Computed values

formula & symmetry & case & method & remark & electron effective mass [m_0] \\
\hline
W3MoO12 & I4mm & -2% biaxial strain in the (110) plane & GGA-PBEsol & doubtful & 0.22 \\
GeClBr & C2/m & - & GAM & - & 0.46 \\
InSbSe & Cm & - & r2SCAN+rVV10 & - & 0.26 \\
Pb$_3$Zn$_2$S$_2$Te$_3$ & Imm2 & - & BEEF-vdW & - & 1.22 \\
Sr$_6$TeS$_4$Se & C2/m & at 1 GPa & HSE & doubtful & 0.39 \\
C$_2$H$_8$ClNOGe & P-1 & at 1.5 GPa & DFT-LDA & - & 1.10 \\
Cd5MgS5Se & Cm & - & GLLB-SC & - & 0.19 \\
Li$_3$AgAl$_4$O$_8$ & R-3m & - & r²SCAN & - & 0.69 \\
KYSiSe2S2 & P21 & - & GGA-PBEsol & doubtful & 1.25 \\
Cs$_4$SrCaMg$_2$Bi$_4$ & P1 & - & GGA-PBEsol & - & 0.12 \\
Pb3O4 & Pbam & - & SOGGA11 & - & 0.57 \\
Ag$_2$In$_2$STe$_3$ & C2 & at 3 GPa & GGA-PBEsol & - & 0.07 \\
InAl$_5$Sb$_6$ & Pm & +1% biaxial strain in the (001) plane, other dimensions held & GGA-PBEsol & doubtful: the result may have an error that comes from the set-up or the analysis & 0.15 \\
aluminum monosulfide & Pnnm & - & HSE & - & 0.92 \\
MgCd$_4$S$_3$Se$_2$ & R3m & - & r²SCAN & - & 0.16 \\
LiNbIrIn & F-43m & - & GGA-PBEsol & - & 0.32 \\
C6H6INO & P21 & at 1.5 GPa & GAM & doubtful: the cell may not be fully relaxed & 4.91 \\
LaMnSbO6 & P312 & at 6 GPa & r²SCAN & - & 1.34 \\
LiInGa$_4$Se$_8$ & P-42m & - & r²SCAN & - & 0.17 \\
Cs3RbOCl2 & Immm & - & GGA-PBEsol & - & 0.42 \\
Ga5AlP4As2 & Cm & - & GGA-PBEsol & - & 0.12 \\
LuSiO & R-3m & +3.38% shear strain between [11-20] and [1-100] & r²SCAN & - & 0.27 \\
Zn$_2$SnSiO$_6$ & R3 & - & GGA-PBEsol & - & 0.25 \\
Na2AlBSe4 & I-4 & - & vdW-DF2 & - & 0.23 \\